First-principles data

When the (001) face of MnP-type CrP (8.8 Å thick film) is calculated with PBEsol (remark: doubtful), the workfunction is 4.91 eV.

We ran LDA on a neutral vacancy on the silicon sublattice (next to 4 Sn) in SnGeSi (P3m1) (24-atom cell, μi = μi(pure element)) (remark: doubtful: it includes the strain energy of another functional's geometry) and found that its defect formation enthalpy ΔHf is 1.51 eV.

We ran LDA on the (110) face of zinc-blende SnC (5.3-Å-thick slab passivated with hydrogen) and found that its E_vac − E_VBM is 4.85 eV.

When Ga4PbSi (R3m) is calculated with PBEsol, the unit-cell edge length a is 3.896 Å and the unit-cell parameter c is 28.44 Å.